Calculated properties

| Crystal | System | Method | Result |
|---|---|---|---|
| α-cristobalite SiO$_2$(101) terminated by 4.9 non-geminal single silanol groups per nm² | reaction O-Si(SiCl3)Cl2* + H2O → O-Si(SiCl3)Cl(OH)* + HCl (co-reactant's ligand exchange; following O-H* + Si2Cl6 → O-Si(SiCl3)Cl2* + HCl; the grafted Si is bonded to one O of the surface; SiCl3 = trichlorosilyl), surface supercell of 1.63 nm² | r²SCAN+rVV10 | length of the new Si-O bond in the product 1.62 Å; length of the new H-O bond in the product 0.97 Å |
| Si(111) whose top-layer Si atoms each carry one H | etch step (*Si)2Si(OH)2 + H2O2(g) → (*Si)Si(OH)3 + *Si(OH) (H2O2 breaking the Si-Si back bond; once the site has reacted with 1 H2O), cell area 1.15 nm² | r²SCAN+rVV10 | length of the new Si-O bond in the product (shorter of two) 1.67 Å; length of the new Si-O bond in the product (longer of two) 1.69 Å |